Computed values

Q: What does LDA give for Bi in Si(001) at −2% strain under Sb at Δμ = −0.35 eV?
A: The surface energy per unit area is 0.843 J/m², the chemical potential for surface clearing is -0.862 eV and the distance to the nearest boundary in the phase diagram is 0.51 eV.